* Pd5ScGe in P4/mmm, tetragonal: DFT-r2SCAN free-carrier plasma frequency 3.87 eV, RMS Fermi velocity 7.27 ×10⁵ m/s, ρλ 25.1 ×10⁻¹⁶ Ω m², lowest free-carrier plasma energy 3.71 eV, ħω_p (max) 3.95 eV, resistivity–mean free path product along the best axis 24.4 ×10⁻¹⁶ Ω m²
* Ni2Pt3Cu3 in Immm: DFT-r2SCAN free-carrier plasma frequency 3.81 eV, RMS Fermi velocity 3.23 ×10⁵ m/s, ρλ 13.2 ×10⁻¹⁶ Ω m², lowest free-carrier plasma energy 3.06 eV, ħω_p (max) 4.44 eV, resistivity–mean free path product along the best axis 9.95 ×10⁻¹⁶ Ω m²
* Zr6NiGa2 in P-62m: DFT-r2SCAN free-carrier plasma frequency 3.86 eV, RMS Fermi velocity 3.23 ×10⁵ m/s, ρλ 11.9 ×10⁻¹⁶ Ω m², lowest free-carrier plasma energy 2.32 eV, ħω_p (max) 5.82 eV, resistivity–mean free path product along the best axis 5.87 ×10⁻¹⁶ Ω m²
* Nb2PtTe6 in C2/m: r²SCAN+rVV10 free-carrier plasma frequency 2.05 eV, RMS Fermi velocity 4.56 ×10⁵ m/s, ρλ 57.3 ×10⁻¹⁶ Ω m², lowest free-carrier plasma energy 0.69 eV, ħω_p (max) 3.13 eV, resistivity–mean free path product along the best axis 26.5 ×10⁻¹⁶ Ω m²